DFT results

We ran r2SCAN on MgSiP<sub>2</sub> in P3m1 and found that its lowest optical phonon frequency at Γ (imaginary shown as negative) is 86.40 cm^-1.
We ran PET-OMat-S (machine-learned potential) on ZrSi<sub>2</sub>C<sub>2</sub>Sn in P3m1 and found that its lowest optical phonon frequency at Γ (imaginary shown as negative) is 41.69 cm^-1.
When an atomically thin sheet of cadmium bromide CdBr<sub>2</sub> is calculated with PBEsol, the lowest optical phonon frequency at Γ (imaginary shown as negative) is 75.47 cm^-1.
When the indium scandium aluminum oxide InScAl<sub>2</sub>O<sub>6</sub> in P2<sub>1</sub>/c ((001) plane strained biaxially by +1%) is calculated with PBE, the lowest optical phonon frequency at Γ (imaginary shown as negative) is -61.24 cm^-1.
We ran SevenNet-l3i5 (machine-learned potential) on MnPt2Co9 in P-3m1 and found that its lowest optical phonon frequency at Γ (imaginary shown as negative) is 43.03 cm^-1.
We ran PBE+D4 on zinc-blende CuCl in F-43m ([001] axis strained uniaxially by +2%) and found that its lowest optical phonon frequency at Γ (imaginary shown as negative) is 147.0 cm^-1.
We ran PET-OMat-S (machine-learned potential) on the potassium gold antimonide K<sub>3</sub>Au<sub>3</sub>Sb<sub>2</sub> in R-3m ([0001] axis strained uniaxially by -0.75%) and found that its lowest optical phonon frequency at Γ (imaginary shown as negative) is 25.79 cm^-1.
When Y<sub>2</sub>AlBN<sub>4</sub> in Pm is calculated with PBEsol, the lowest optical phonon frequency at Γ (imaginary shown as negative) is -617.3 cm^-1.
We ran PBE on ordered Hg<sub>0.5</sub>Zn<sub>0.5</sub>S<sub>0.5</sub>Te<sub>0.5</sub> in R3m and found that its lowest optical phonon frequency at Γ (imaginary shown as negative) is 31.81 cm^-1.
When w-BN in P6<sub>3</sub>mc (ε<sub>biax</sub> = +1.5% in the (10-10) plane, all other strains zero) is calculated with PBEsol, the lowest optical phonon frequency at Γ (imaginary shown as negative) is 464.6 cm^-1, the orientationally averaged electronic relative permittivity ε<sub>r</sub>,∞ is 4.670 and the n<sub>avg</sub> (long-wavelength limit, mean over directions) is 2.161. When unstrained BN (cubic, F-43m) is measured, the electronic permittivity is 4.5 (300 K). When unstrained BN (zincblende, F-43m) is measured, the refractive index is 2.1 (300 K).
We ran PBEsol on AlBN<sub>2</sub> in P3m1 and found that its lowest optical phonon frequency at Γ (imaginary shown as negative) is 301.7 cm^-1, its orientationally averaged electronic relative permittivity ε<sub>r</sub>,∞ is 4.936, its n<sub>avg</sub> (long-wavelength limit, mean over directions) is 2.222 and its birefringence (n<sub>e</sub> − n<sub>o</sub>) is 0.003.
We ran SevenNet-0 (machine-learned potential) on the Ag-Ni-Sn compound Ag<sub>2</sub>NiSn in Pm and found that its lowest optical phonon frequency at Γ (imaginary shown as negative) is 42.36 cm^-1.